Relaxed structures from a DFT study of Rh(CH2CHCHCH)Cp adsorbed on Rh(100)

They can include metastable forms and reference structures, such as a clean host or a free molecule. Learned potentials proposed many of the starting structures, and made any amorphous part.

A slab (C9H10Rh126), relaxed in rev-vdW-DF2 with the first 75 atoms held:
145
Lattice="13.4753 0 0 0 13.4753 0 0 0 25" pbc="T T F"
Rh 0 0 6
Rh 2.695 0 6
Rh 5.39 0 6
Rh 8.085 0 6
Rh 10.78 0 6
Rh 0 2.695 6
Rh 2.695 2.695 6
Rh 5.39 2.695 6
Rh 8.085 2.695 6
Rh 10.78 2.695 6
Rh 0 5.39 6
Rh 2.695 5.39 6
Rh 5.39 5.39 6
Rh 8.085 5.39 6
Rh 10.78 5.39 6
Rh 0 8.085 6
Rh 2.695 8.085 6
Rh 5.39 8.085 6
Rh 8.085 8.085 6
Rh 10.78 8.085 6
Rh 0 10.78 6
Rh 2.695 10.78 6
Rh 5.39 10.78 6
Rh 8.085 10.78 6
Rh 10.78 10.78 6
Rh 1.348 1.348 7.906
Rh 4.043 1.348 7.906
Rh 6.738 1.348 7.906
Rh 9.433 1.348 7.906
Rh 12.128 1.348 7.906
Rh 1.348 4.043 7.906
Rh 4.043 4.043 7.906
Rh 6.738 4.043 7.906
Rh 9.433 4.043 7.906
Rh 12.128 4.043 7.906
Rh 1.348 6.738 7.906
Rh 4.043 6.738 7.906
Rh 6.738 6.738 7.906
Rh 9.433 6.738 7.906
Rh 12.128 6.738 7.906
Rh 1.348 9.433 7.906
Rh 4.043 9.433 7.906
Rh 6.738 9.433 7.906
Rh 9.433 9.433 7.906
Rh 12.128 9.433 7.906
Rh 1.348 12.128 7.906
Rh 4.043 12.128 7.906
Rh 6.738 12.128 7.906
Rh 9.433 12.128 7.906
Rh 12.128 12.128 7.906
Rh 0 0 9.811
Rh 2.695 0 9.811
Rh 5.39 0 9.811
Rh 8.085 0 9.811
Rh 10.78 0 9.811
Rh 0 2.695 9.811
Rh 2.695 2.695 9.811
Rh 5.39 2.695 9.811
Rh 8.085 2.695 9.811
Rh 10.78 2.695 9.811
Rh 0 5.39 9.811
Rh 2.695 5.39 9.811
Rh 5.39 5.39 9.811
Rh 8.085 5.39 9.811
Rh 10.78 5.39 9.811
Rh 0 8.085 9.811
Rh 2.695 8.085 9.811
Rh 5.39 8.085 9.811
Rh 8.085 8.085 9.811
Rh 10.78 8.085 9.811
Rh 0 10.78 9.811
Rh 2.695 10.78 9.811
Rh 5.39 10.78 9.811
Rh 8.085 10.78 9.811
Rh 10.78 10.78 9.811
Rh 4.045 1.329 11.732
Rh 6.74 1.342 11.72
Rh 9.43 1.344 11.723
Rh 1.346 4.03 11.716
Rh 6.743 4.048 11.717
Rh 9.425 4.043 11.719
Rh 12.12 4.034 11.732
Rh 4.05 4.052 11.717
Rh 1.352 6.731 11.735
Rh 4.039 6.731 11.741
Rh 6.733 6.74 11.727
Rh 9.427 6.741 11.722
Rh 12.121 6.738 11.726
Rh 1.349 9.424 11.724
Rh 4.043 9.43 11.734
Rh 6.735 9.432 11.726
Rh 9.429 9.432 11.724
Rh 12.121 9.43 11.726
Rh 6.733 12.127 11.726
Rh 9.43 12.127 11.723
Rh 12.128 12.142 11.743
Rh 1.342 12.157 11.74
Rh 1.344 1.333 11.8
Rh 12.14 1.339 11.757
Rh 4.032 12.143 11.756
Rh 5.426 2.699 13.534
Rh 10.735 2.693 13.543
Rh 2.804 2.752 13.536
Rh 10.753 5.401 13.542
Rh 13.469 8.08 13.543
Rh 10.762 10.774 13.549
Rh 5.41 0 13.56
Rh 8.083 -0.001 13.558
Rh 8.079 2.693 13.554
Rh 0.001 5.385 13.569
Rh 2.674 5.376 13.648
Rh 5.407 5.394 13.556
Rh 8.081 5.39 13.553
Rh 2.694 8.077 13.553
Rh 5.385 8.085 13.555
Rh 8.083 8.086 13.555
Rh 10.781 8.086 13.552
Rh 0.006 10.767 13.562
Rh 2.677 10.776 13.571
Rh 5.403 10.776 13.553
Rh 8.082 10.78 13.555
Rh 10.755 13.466 13.556
Rh 13.348 2.752 13.664
Rh 2.734 13.434 13.761
Rh 13.42 13.406 13.767
Rh 1.437 1.623 15.322
C 2.532 3.401 15.467
C 13.11 3.587 15.611
C 1.897 4.703 15.618
C 0.436 4.823 15.581
C 0.574 11.057 15.564
C 2.058 11.062 15.564
H 12.041 3.735 15.828
C 0.126 12.445 15.788
C 2.496 12.453 15.785
H 3.474 3.283 16.028
H 0.035 10.23 16.046
H 2.601 10.239 16.048
H 0.02 5.71 16.083
H 2.413 5.446 16.246
H 12.626 12.638 16.243
C 1.303 13.238 16.163
H 0.028 2.808 16.328
H 3.461 12.642 16.261
H 1.294 0.341 17.124

A slab (C9H10Rh126), relaxed in rev-vdW-DF2 with the first 75 atoms held:
145
Lattice="13.4753 0 0 0 13.4753 0 0 0 25" pbc="T T F"
Rh 0 0 6
Rh 2.695 0 6
Rh 5.39 0 6
Rh 8.085 0 6
Rh 10.78 0 6
Rh 0 2.695 6
Rh 2.695 2.695 6
Rh 5.39 2.695 6
Rh 8.085 2.695 6
Rh 10.78 2.695 6
Rh 0 5.39 6
Rh 2.695 5.39 6
Rh 5.39 5.39 6
Rh 8.085 5.39 6
Rh 10.78 5.39 6
Rh 0 8.085 6
Rh 2.695 8.085 6
Rh 5.39 8.085 6
Rh 8.085 8.085 6
Rh 10.78 8.085 6
Rh 0 10.78 6
Rh 2.695 10.78 6
Rh 5.39 10.78 6
Rh 8.085 10.78 6
Rh 10.78 10.78 6
Rh 1.348 1.348 7.906
Rh 4.043 1.348 7.906
Rh 6.738 1.348 7.906
Rh 9.433 1.348 7.906
Rh 12.128 1.348 7.906
Rh 1.348 4.043 7.906
Rh 4.043 4.043 7.906
Rh 6.738 4.043 7.906
Rh 9.433 4.043 7.906
Rh 12.128 4.043 7.906
Rh 1.348 6.738 7.906
Rh 4.043 6.738 7.906
Rh 6.738 6.738 7.906
Rh 9.433 6.738 7.906
Rh 12.128 6.738 7.906
Rh 1.348 9.433 7.906
Rh 4.043 9.433 7.906
Rh 6.738 9.433 7.906
Rh 9.433 9.433 7.906
Rh 12.128 9.433 7.906
Rh 1.348 12.128 7.906
Rh 4.043 12.128 7.906
Rh 6.738 12.128 7.906
Rh 9.433 12.128 7.906
Rh 12.128 12.128 7.906
Rh 0 0 9.811
Rh 2.695 0 9.811
Rh 5.39 0 9.811
Rh 8.085 0 9.811
Rh 10.78 0 9.811
Rh 0 2.695 9.811
Rh 2.695 2.695 9.811
Rh 5.39 2.695 9.811
Rh 8.085 2.695 9.811
Rh 10.78 2.695 9.811
Rh 0 5.39 9.811
Rh 2.695 5.39 9.811
Rh 5.39 5.39 9.811
Rh 8.085 5.39 9.811
Rh 10.78 5.39 9.811
Rh 0 8.085 9.811
Rh 2.695 8.085 9.811
Rh 5.39 8.085 9.811
Rh 8.085 8.085 9.811
Rh 10.78 8.085 9.811
Rh 0 10.78 9.811
Rh 2.695 10.78 9.811
Rh 5.39 10.78 9.811
Rh 8.085 10.78 9.811
Rh 10.78 10.78 9.811
Rh 1.329 1.346 11.737
Rh 4.035 1.337 11.738
Rh 6.734 1.344 11.735
Rh 9.434 1.348 11.729
Rh 12.125 1.349 11.733
Rh 1.345 4.04 11.727
Rh 4.043 4.041 11.728
Rh 6.738 4.041 11.732
Rh 9.43 4.046 11.728
Rh 12.125 4.046 11.725
Rh 1.346 6.736 11.725
Rh 4.043 6.731 11.729
Rh 6.74 6.738 11.732
Rh 9.432 6.739 11.731
Rh 12.127 6.744 11.729
Rh 1.349 9.434 11.732
Rh 4.055 9.424 11.726
Rh 6.737 9.432 11.732
Rh 9.436 9.433 11.727
Rh 12.139 9.441 11.748
Rh 1.345 12.143 11.738
Rh 4.045 12.124 11.73
Rh 6.729 12.124 11.739
Rh 9.437 12.129 11.731
Rh 12.133 12.126 11.749
Rh 8.087 0.003 13.548
Rh 13.471 2.717 13.549
Rh 2.695 8.06 13.543
Rh 2.72 0.021 13.58
Rh 5.393 0.004 13.586
Rh 10.755 0.009 13.56
Rh 2.689 2.698 13.553
Rh 5.389 2.7 13.553
Rh 8.083 2.692 13.56
Rh 10.775 2.707 13.551
Rh 0 5.396 13.556
Rh 2.693 5.379 13.557
Rh 5.388 5.39 13.558
Rh 8.084 5.389 13.558
Rh 10.782 5.395 13.556
Rh 0 8.074 13.56
Rh 5.396 8.081 13.556
Rh 8.088 8.088 13.56
Rh 10.782 8.09 13.557
Rh 2.691 10.737 13.577
Rh 0.036 10.804 13.639
Rh 5.406 10.767 13.592
Rh 8.086 10.778 13.555
Rh 10.77 10.775 13.559
Rh 13.463 0.029 13.682
C 2.17 10.955 15.513
Rh 3.94 12.101 15.483
C 0.799 11.445 15.618
C 0.526 12.886 15.674
C 12.694 13.446 15.723
H 11.833 12.777 15.854
H 1.37 0.051 15.962
H 6.316 0.444 16.107
H 12.566 0.978 16.124
H 2.338 10.009 16.054
H 0.102 10.812 16.196
H 6.6 11.265 16.582
C 5.566 13.264 16.551
C 5.732 11.866 16.841
C 4.283 0.194 17.05
H 3.866 1.196 16.982
C 4.562 11.409 17.512
C 3.661 12.527 17.637
H 4.383 10.397 17.865
H 2.684 12.508 18.113

A slab (C9H10Rh126), relaxed in rev-vdW-DF2 with the first 75 atoms held:
145
Lattice="13.4753 0 0 0 13.4753 0 0 0 25" pbc="T T F"
Rh 0 0 6
Rh 2.695 0 6
Rh 5.39 0 6
Rh 8.085 0 6
Rh 10.78 0 6
Rh 0 2.695 6
Rh 2.695 2.695 6
Rh 5.39 2.695 6
Rh 8.085 2.695 6
Rh 10.78 2.695 6
Rh 0 5.39 6
Rh 2.695 5.39 6
Rh 5.39 5.39 6
Rh 8.085 5.39 6
Rh 10.78 5.39 6
Rh 0 8.085 6
Rh 2.695 8.085 6
Rh 5.39 8.085 6
Rh 8.085 8.085 6
Rh 10.78 8.085 6
Rh 0 10.78 6
Rh 2.695 10.78 6
Rh 5.39 10.78 6
Rh 8.085 10.78 6
Rh 10.78 10.78 6
Rh 1.348 1.348 7.906
Rh 4.043 1.348 7.906
Rh 6.738 1.348 7.906
Rh 9.433 1.348 7.906
Rh 12.128 1.348 7.906
Rh 1.348 4.043 7.906
Rh 4.043 4.043 7.906
Rh 6.738 4.043 7.906
Rh 9.433 4.043 7.906
Rh 12.128 4.043 7.906
Rh 1.348 6.738 7.906
Rh 4.043 6.738 7.906
Rh 6.738 6.738 7.906
Rh 9.433 6.738 7.906
Rh 12.128 6.738 7.906
Rh 1.348 9.433 7.906
Rh 4.043 9.433 7.906
Rh 6.738 9.433 7.906
Rh 9.433 9.433 7.906
Rh 12.128 9.433 7.906
Rh 1.348 12.128 7.906
Rh 4.043 12.128 7.906
Rh 6.738 12.128 7.906
Rh 9.433 12.128 7.906
Rh 12.128 12.128 7.906
Rh 0 0 9.811
Rh 2.695 0 9.811
Rh 5.39 0 9.811
Rh 8.085 0 9.811
Rh 10.78 0 9.811
Rh 0 2.695 9.811
Rh 2.695 2.695 9.811
Rh 5.39 2.695 9.811
Rh 8.085 2.695 9.811
Rh 10.78 2.695 9.811
Rh 0 5.39 9.811
Rh 2.695 5.39 9.811
Rh 5.39 5.39 9.811
Rh 8.085 5.39 9.811
Rh 10.78 5.39 9.811
Rh 0 8.085 9.811
Rh 2.695 8.085 9.811
Rh 5.39 8.085 9.811
Rh 8.085 8.085 9.811
Rh 10.78 8.085 9.811
Rh 0 10.78 9.811
Rh 2.695 10.78 9.811
Rh 5.39 10.78 9.811
Rh 8.085 10.78 9.811
Rh 10.78 10.78 9.811
Rh 9.435 1.348 11.734
Rh 12.135 1.344 11.74
Rh 1.338 1.355 11.717
Rh 4.062 1.35 11.732
Rh 1.342 4.048 11.717
Rh 4.048 4.045 11.72
Rh 6.739 4.038 11.726
Rh 9.434 4.04 11.726
Rh 12.125 4.038 11.727
Rh 1.347 6.73 11.719
Rh 4.046 6.736 11.723
Rh 6.739 6.735 11.723
Rh 9.433 6.734 11.724
Rh 12.125 6.732 11.722
Rh 1.357 9.426 11.732
Rh 6.724 9.432 11.742
Rh 9.436 9.426 11.726
Rh 12.128 9.426 11.726
Rh 1.36 12.126 11.716
Rh 6.709 12.122 11.741
Rh 9.442 12.129 11.724
Rh 12.136 12.132 11.735
Rh 6.722 1.337 11.756
Rh 4.051 9.445 11.758
Rh 4.058 12.124 11.8
Rh 2.639 0.11 13.535
Rh 2.691 2.732 13.534
Rh 2.697 8.04 13.543
Rh 8.092 8.067 13.549
Rh 13.464 8.058 13.543
Rh 10.787 10.774 13.543
Rh 10.789 -0.001 13.553
Rh 5.39 2.715 13.56
Rh 8.09 2.708 13.553
Rh 10.78 2.69 13.555
Rh 13.472 2.712 13.556
Rh 0.001 5.386 13.553
Rh 2.698 5.385 13.554
Rh 5.391 5.388 13.558
Rh 8.085 5.388 13.555
Rh 10.78 5.388 13.555
Rh 5.4 8.059 13.556
Rh 10.78 8.086 13.552
Rh 0.006 10.782 13.571
Rh 8.1 10.786 13.561
Rh 0.015 13.454 13.647
Rh 8.091 13.457 13.572
Rh 2.64 10.654 13.663
Rh 5.434 0.039 13.76
Rh 5.461 10.725 13.767
Rh 3.771 12.218 15.32
C 1.996 13.314 15.468
C 1.81 10.42 15.614
C 0.574 11.22 15.582
C 7.81 11.355 15.564
C 0.692 12.681 15.617
C 7.807 12.839 15.565
H 1.663 9.351 15.828
C 6.422 10.909 15.79
C 6.416 13.279 15.787
H 2.119 0.78 16.029
H 8.637 10.815 16.045
H 8.632 13.381 16.048
H 13.161 10.804 16.084
H 6.229 9.935 16.245
C 5.63 12.087 16.165
H 13.425 13.199 16.244
H 6.228 0.769 16.262
H 2.586 10.811 16.335
H 5.048 12.08 17.124

A slab (C9H10Rh126), relaxed in rev-vdW-DF2 with the first 75 atoms held:
145
Lattice="13.4753 0 0 0 13.4753 0 0 0 25" pbc="T T F"
Rh 0 0 6
Rh 2.695 0 6
Rh 5.39 0 6
Rh 8.085 0 6
Rh 10.78 0 6
Rh 0 2.695 6
Rh 2.695 2.695 6
Rh 5.39 2.695 6
Rh 8.085 2.695 6
Rh 10.78 2.695 6
Rh 0 5.39 6
Rh 2.695 5.39 6
Rh 5.39 5.39 6
Rh 8.085 5.39 6
Rh 10.78 5.39 6
Rh 0 8.085 6
Rh 2.695 8.085 6
Rh 5.39 8.085 6
Rh 8.085 8.085 6
Rh 10.78 8.085 6
Rh 0 10.78 6
Rh 2.695 10.78 6
Rh 5.39 10.78 6
Rh 8.085 10.78 6
Rh 10.78 10.78 6
Rh 1.348 1.348 7.906
Rh 4.043 1.348 7.906
Rh 6.738 1.348 7.906
Rh 9.433 1.348 7.906
Rh 12.128 1.348 7.906
Rh 1.348 4.043 7.906
Rh 4.043 4.043 7.906
Rh 6.738 4.043 7.906
Rh 9.433 4.043 7.906
Rh 12.128 4.043 7.906
Rh 1.348 6.738 7.906
Rh 4.043 6.738 7.906
Rh 6.738 6.738 7.906
Rh 9.433 6.738 7.906
Rh 12.128 6.738 7.906
Rh 1.348 9.433 7.906
Rh 4.043 9.433 7.906
Rh 6.738 9.433 7.906
Rh 9.433 9.433 7.906
Rh 12.128 9.433 7.906
Rh 1.348 12.128 7.906
Rh 4.043 12.128 7.906
Rh 6.738 12.128 7.906
Rh 9.433 12.128 7.906
Rh 12.128 12.128 7.906
Rh 0 0 9.811
Rh 2.695 0 9.811
Rh 5.39 0 9.811
Rh 8.085 0 9.811
Rh 10.78 0 9.811
Rh 0 2.695 9.811
Rh 2.695 2.695 9.811
Rh 5.39 2.695 9.811
Rh 8.085 2.695 9.811
Rh 10.78 2.695 9.811
Rh 0 5.39 9.811
Rh 2.695 5.39 9.811
Rh 5.39 5.39 9.811
Rh 8.085 5.39 9.811
Rh 10.78 5.39 9.811
Rh 0 8.085 9.811
Rh 2.695 8.085 9.811
Rh 5.39 8.085 9.811
Rh 8.085 8.085 9.811
Rh 10.78 8.085 9.811
Rh 0 10.78 9.811
Rh 2.695 10.78 9.811
Rh 5.39 10.78 9.811
Rh 8.085 10.78 9.811
Rh 10.78 10.78 9.811
Rh 4.042 1.346 11.739
Rh 9.436 1.344 11.737
Rh 12.13 1.339 11.735
Rh 1.357 1.351 11.732
Rh 6.739 1.352 11.725
Rh 1.348 4.042 11.725
Rh 4.044 4.042 11.729
Rh 6.738 4.046 11.731
Rh 9.431 4.042 11.731
Rh 12.125 4.043 11.727
Rh 1.349 6.735 11.724
Rh 4.045 6.743 11.73
Rh 6.737 6.738 11.731
Rh 9.43 6.738 11.732
Rh 12.126 6.73 11.727
Rh 1.349 9.437 11.739
Rh 6.735 9.432 11.728
Rh 9.433 9.433 11.732
Rh 12.115 9.425 11.727
Rh 1.353 12.137 11.733
Rh 6.735 12.128 11.725
Rh 9.442 12.126 11.739
Rh 12.124 12.123 11.734
Rh 4.028 9.448 11.754
Rh 4.036 12.122 11.758
Rh 8.076 0.002 13.549
Rh 13.472 8.055 13.542
Rh 2.684 0.025 13.613
Rh 5.408 0.007 13.553
Rh 10.774 0.005 13.588
Rh 13.46 0.017 13.575
Rh 0.002 2.699 13.55
Rh 2.696 2.712 13.554
Rh 5.394 2.696 13.557
Rh 8.086 2.692 13.559
Rh 10.779 2.703 13.55
Rh 0.001 5.378 13.556
Rh 2.694 5.39 13.556
Rh 5.388 5.392 13.556
Rh 8.086 5.39 13.559
Rh 10.781 5.391 13.558
Rh 2.696 8.063 13.554
Rh 5.391 8.089 13.56
Rh 8.082 8.088 13.559
Rh 10.773 8.082 13.556
Rh 0.004 10.732 13.568
Rh 5.417 10.78 13.559
Rh 8.087 10.779 13.556
Rh 10.765 10.772 13.598
Rh 2.697 10.769 13.686
Rh 12.244 12.131 15.489
C 0.322 10.733 15.55
C 1.767 10.812 15.729
C 2.661 11.933 15.732
C 2.332 13.337 15.682
H 1.293 0.137 15.896
H 9.937 0.623 16.032
H 13.394 9.822 16.022
H 3.069 0.535 16.136
H 3.682 11.698 16.054
H 2.201 9.904 16.169
C 10.67 13.434 16.489
H 9.551 11.487 16.655
H 12.436 1.311 16.816
C 10.447 12.064 16.871
C 11.977 0.334 16.951
C 11.599 11.602 17.563
C 12.554 12.682 17.607
H 11.737 10.607 17.979
H 0.058 12.65 18.078
